According to B2GP-PLYP-D3(BJ)//ωB97X-D3(BJ), the removal of one hydrogen atom from an isolated CH₃CHFCH₃ molecule to leave CH₃CFCH₃ (parent molecule: 2-fluoropropane) (remark: not checked against measurements) has a bond strength (BDE, 0 K) of 4.04 eV.